Within RPBE on r2SCAN geometries, copper diffusing by the vacancy mechanism in hexagonal NbB2 (No. 191) (on the Nb sublattice, in a pair with one Nb vacancy) (remark: not checked against measurements) is found to have a solute–vacancy binding energy (positive = attractive) of 0.10 eV.

Tricarbonyl(1,3-cyclohexadiene)ruthenium adsorbed on bare C54-TiSi2(001) (1.57 nm² cell, gas at 10 Pa) was studied in transition-state theory on rev-vdW-DF2//r2SCAN+rVV10 (remark: not checked against measurements; includes a rearrangement of the surface; the adsorbed molecule has a nearly broken bond; the slab has a lower form), where its log₁₀ of the equilibrium fractional surface coverage of the undissociated molecule at 250 °C, reactions excluded equals 0.0.

the gas-phase reaction In(NiPr2)3 → InH(NiPr2)2 + iPrN=CMe2 was studied in r2SCAN-D4//PBE0-D3(BJ) (remark: not checked against measurements), where its ΔH_298K for the reaction equals 59.3 kJ/mol.

Within HSE06, an arsenic antisite on the aluminum site (AsAl) in zinc blende AlAs (No. 216) (most stable configuration of each charge state) (remark: not checked against measurements) is found to have a relaxation volume in charge state +1 with the Fermi level at the valence band maximum of 5.4 Å3, a relaxation volume for q = +1, EF at the CBM of 1.9 Å3, a dE_f/dε_∥ ((001) biaxial strain, tension positive, charge state +1, EF = E_VBM) of -27 meV/% and a linear coefficient of E_f(ε) for uniaxial stress in the [110] direction, ε > 0 in tension, charge state +1, εF at the VBM of -13 meV/%.

Within rev-vdW-DF2//r2SCAN+rVV10, adsorbed CO on a fluorinated monoclinic HfO2 (-111) surface carrying 18.3 F atoms per nm² (associative (non-dissociative) adsorption at 0.76 nm⁻²) (remark: not checked against measurements; the surface is metastable, as it has a lower form) is found to have a binding energy to the surface (negative if bound) of -0.28 eV.

Within r2SCAN with half a core hole, an O atom (neighbours Ga at 1.83 Å (which has 4 O), Ga at 1.87 Å (5 O), Ga at 1.96 Å (5 O)) in a-In–Ga–Zn–O with cation ratio In:Ga:Zn = 1:3:2 (defect-free, melt-quenched sample 1, broadened by 1 eV, energy scale aligned to the experimental peak of ZnO) (remark: such values missed their lab check; a learned potential made the glass) is found to have an onset energy of the oxygen K-edge NEXAFS spectrum at the 0.25 Mb level of 533.04 eV, a spectral centroid Ec of the oxygen K-edge absorption in the range 528 to 548 eV of 539.68 eV, a position of the 1st of 3 absorption peaks at the O K edge of 535.2 eV, an O K-edge absorption peak energy (2nd of 3 peaks) of 539.7 eV and an energy of the 3rd of 3 absorption maxima at the oxygen K edge of 541.4 eV.

Within r2SCAN+rVV10//rev-vdW-DF2, the reaction CH3CO* → CH2CO* + H* on Ru(0001) (remark: the same calculation in rev-vdW-DF2 missed its lab check) is found to have a reaction barrier measured from the adsorbed reactant of 0.38 eV.

the surface reaction HCOOH(ads) + Cl(ads) → HCOO(ads) + HCl(ads) on Rh(111) bearing 6.0 preadsorbed Cl per nm² (supercell area of 1.01 nm²) was studied in harmonic transition-state theory on optB88-vdW//rev-vdW-DF2 (remark: the same calculation in rev-vdW-DF2 missed its lab check on clean surfaces' barriers), where its log10 k_fwd (s⁻¹ per site, unit coverages) at 200 °C equals 5.0, its log10 k_fwd (s⁻¹ per site, unit coverages) at 300 °C equals 6.3, its log10 k_fwd (s⁻¹ per site, unit coverages) at 400 °C equals 7.3 and its base-10 logarithm of the per-site reverse rate constant in s⁻¹ at 300 °C and unit coverages equals 9.2.

A C atom (in C2H6Si; bonded to 3 H and Si; one of 2 alike) of the adsorbed product of the step O-SiMe2(NMe2)* + H → O-SiMe2* + HNMe2 (earlier: SiMe2(NMe2)2 binds at O-H and loses NMe2 as HNMe2) on OH-terminated α-cristobalite SiO2(101) bearing 4.9 single Si–OH groups per square nanometer (at a coverage of 0.61/nm²) was studied in HSE06 ΔSCF on r2SCAN+rVV10 geometries (remark: not checked against measurements; the product may have lower forms), where its ΔBE(C 1s) relative to C bonded to 3 H and 1 Si in Me2Si(NMe2)2(g) equals 0.43 eV.

Within r2SCAN ΔSCF, a boron–carbon defect pair (B_C–C_i) in 4H-SiC (4H polytype, charge -1, on the C site with 4 Si at 1.89 Å, atom: Si with 3 C at 1.86 to 1.89 Å and 1 B at 1.89 Å, 1.9 Å from the defect) (remark: such values missed their lab check; the frozen core may make Si's shifts 10 to 20% too large) is found to have a ΔEB(Si 2p) relative to the same site in the perfect lattice of -1.37 eV, a Si 2p core-level binding energy shift relative to the average over Si sites in the perfect crystal of -1.35 eV, an initial-state term of ΔEB(Si 2p) (defective minus perfect crystal, same site) of -1.23 eV and a screening contribution to the Si 2p binding-energy shift with respect to the corresponding site in the pristine crystal of -0.14 eV.

hexagonal ZrB2 (No. 191) (AlB2-type phase, under pure shear stress on (10-11) along [-12-10]) was studied in PBEsol (remark: not checked against measurements), where its γ_eng at τ_peak equals 26.5 %.

Within B3LYP-D4/C-PCM, the first transition state in the aqueous cleavage of the Si-O bond of Si(NH2)(OH)2-OSiH3 (a cluster model of silicon oxynitride) by HF with H3O⁺ (3 further explicit waters, etchant at 1 mol/L, its parts already together, associative path; at this point: Si-F forms) is found to have a length of the Si–O bond to the leaving group of 1.607 Å, a magnitude of the imaginary vibrational frequency of 120 1/cm, a Si-F distance (forming bond) of 2.480 Å and an angle of the bond being formed to the leaving-group bond of 81 degrees.

the reaction MoO2Br2* + SiCl3* → MoO2Br* + SiBrCl3* on Si-terminated hexagonal MoSi2(10-11) was studied in harmonic transition-state theory on optB88-vdW//rev-vdW-DF2 (remark: the same calculation in rev-vdW-DF2 missed its lab check on barriers; the surface itself rearranges; a lower path, on which other bonds change too, may exist; further bonds break past the saddle), where its log10 k_fwd (s⁻¹ per site, unit coverages) at 200 °C equals 2.5, its log10 k_fwd (s⁻¹ per site, unit coverages) at 300 °C equals 4.2, its log10 k_fwd (s⁻¹ per site, unit coverages) at 400 °C equals 5.5 and its base-10 logarithm of the per-site reverse rate constant in s⁻¹ at 300 °C and unit coverages equals 7.2.

An aluminum antisite on the hafnium site (AlHf) in orthorhombic AlHf (No. 63) was studied in r2SCAN + dilute-defect thermodynamics (remark: not checked against measurements), where its apparent defect formation energy at 300 °C, stoichiometric composition equals 1.34 eV, its apparent defect formation energy at 300 °C, 0.2 at.% excess Al equals 0.00 eV and its apparent defect formation energy at 300 °C, 0.2 at.% excess Hf equals 2.68 eV.

Within HSE06 on r2SCAN+rVV10 geometries, a tetragonal (P42/nmc) HfO2 supercell with 6.25 La atoms per 100 cation sites and 1.56 compensating vacancies per 100 O sites, with the dopants filling consecutive cation planes stacked along [001] of the polar phase (no external stress, supercell composition Hf30La2O63) (remark: not checked against measurements; the tetragonal cell is distorted, and is tetragonal only on average) is found to have an offset of the highest occupied level from that of the polar Pca2_1 phase, aligned at the anions of -0.07 eV and a ΔE_CBM vs polar Pca21 phase (anion alignment) of 1.02 eV.

Within PBEsol + Boltzmann transport with a constant relaxation time, AlB2-type VB2 (No. 191) (r2SCAN-optimized geometry) (remark: the same calculation in r2SCAN missed its lab check on Hall coefficients for a constant mean free path) is found to have a normal Hall coefficient at 295 K (low field along a, negative for n-type conduction) of -1.05 ×10⁻¹⁰ m³/C, a normal Hall coefficient at 295 K in a weak magnetic field parallel to c (negative for n-type conduction) of -1.02 ×10⁻¹⁰ m³/C and a low-field ordinary Hall constant at 295 K, averaged over field directions (positive if hole-like) of -1.04 ×10⁻¹⁰ m³/C.